DFT results

crystal; space group; method; remark; bulk elastic modulus [GPa]
Sr3Mg2CoO6; C2, no. 5; rigid-ion Morse (force field); -; 78
Ni6GeAs; P4/mmm, no. 123; PET-OMat-S (machine-learned potential); -; 182
CdZn5S5Se; P3m1, no. 156; Stillinger-Weber (force field); -; 81
Ba2AuN; R-3m, no. 166; DFT-PBEsol; -; 43
Co2Ir; P-6m2, no. 187; PET-OMat-S (machine-learned potential); not the ground state; 196
RaBaSrSe3; C2/m, no. 12; PET-MAD-S 1.6 (machine-learned potential); -; 38
InTlAl3Sb5; Imm2, no. 44; PET-OMat-S (machine-learned potential); -; 42
Ca2CdSi; Fm-3m; DFT-HSE06; -; 40
Sr3AsBr3; Pm-3m, no. 221; PET-MAD-S 1.6 (machine-learned potential); -; 31
Al2S2ClBr; Cm; rVV10; -; 19
MgBeZn2S4; P3m1; SevenNet-0 (machine-learned potential); -; 67
PbNbO3; Pm-3m, no. 221; MACE-MPA-0 (machine-learned potential); -; 176
Ag2ZnGeTe4; I-4, no. 82; PET-OMAD-S (machine-learned potential); -; 47
Ti3Ir2AgGaAl2; Amm2, no. 38; SevenNet-l3i5 (machine-learned potential); -; 128
CsKAuP; P21/m, no. 11; DFT-PBEsol; -; 22
NiCuTe; P4/nmm, no. 129; DFT-PBEsol; -; 115
ScZrRh2; Fm-3m, no. 225; DFT-PBEsol; -; 167
BaAs; P-6m2, no. 187; DFT-r2SCAN; -; 35
Ba3Sc4O9; R-3m, no. 166; DFT-PBEsol; -; 130
LaCuO3; Ama2, no. 40; SevenNet-l3i5 (machine-learned potential); -; 112
TiRhCuSn; F-43m, no. 216; PET-OMat-S (machine-learned potential); doubtful: the cell is unstable against strain in DFT; 150
AgAlSeTe; Cc; PET-OMAD-S (machine-learned potential); -; 52
CdHgZn2S4; Cm, no. 8; MACE-MPA-0+D3(BJ) (machine-learned potential); -; 67
InSb2O4Br; P4/mmm, no. 123; MACE-MPA-0 (machine-learned potential); -; 70